[rev-vdW-DF2] WS2 (tungsten(IV) sulfide), two-dimensional crystal, parallel bilayer, S-on-W stacking (remark: doubtful): CBM depth below vacuum = 4.0 eV
[r²SCAN] AlGaP2O8 (space group C2), 1 + 1 superlattice: orientationally averaged effective hole mass (harmonic average) = 3.073 m_0
[rev-vdW-DF2] BP, sheet, two layers, turned 180°, B over B: CBM depth below vacuum = 4.9 eV
[PET-OMat-S (machine-learned potential)] SrPdPt (space group Imma, #74), 1:1 superlattice: average volume per atom = 21 Å³/atom
[PBEsol] Li2TaNbN2Cl2 (space group P-6m2, #187), 1:1 superlattice: ρ = 6.118 g/cm3, mean nearest-neighbour (NN) spacing = 2.230 angstrom, cell length a = 3.053 angstrom, cell parameter along the c axis = 13.00 angstrom, mean Nb–neighbor distance (6 nearest neighbors) = 2.546 angstrom, mean Ta–neighbor distance (6 nearest neighbors) = 2.167 angstrom
[LDA] NaAgO (space group Pmmm, #47), 1:1 superlattice: formation energy per atom = -0.9 eV per atom
[PBE] ZrSnS3Te (space group P1), 1 + 1 superlattice: formation energy per atom = -0.7 eV per atom
[SCAN] TaSSe (space group P-6m2, #187) (remark: doubtful): density of electronic states g(E) within roughly 0.4 eV on either side of the Fermi level = 0.615 states/eV per atom
[rev-vdW-DF2] TaMoSe2S2 (space group P-6m2, #187), 2:2 superlattice (remark: doubtful): density of electronic states g(E) within roughly 0.4 eV on either side of the Fermi level = 0.353 states/eV per atom
[PBEsol] MnCoPt3Ni3 (space group Pmm2, #25), 1:1 superlattice: total magnetic moment per atom = 1.0 Bohr magnetons per atom
[MACE-MPA-0 (machine-learned potential)] Al3Ga3P2As4 (space group P-4m2, #115), 1:1 superlattice: formation energy per atom = -0.4 eV per atom
[PBE+D3] BiSbTe3, two-dimensional crystal, parallel bilayer, Te-on-Sb stacking (remark: doubtful): CBM depth below vacuum = 4.4 eV
[r²SCAN] Hf2ZrCN2 (space group P3m1, #156): theoretical band-gap energy = 0.0 eV
[HSE06@PBE] SrZnF4 (space group P4/mmm, #123): theoretical band-gap energy = 6.3 eV
[r²SCAN+rVV10] PdNiGeSi (space group Pm): theoretical band-gap energy = 0.0 eV
[GLLB-SC] Sn2Ge2SSe3 (space group Pm, #6), 4:4 superlattice: average electron effective mass = 0.25 m_0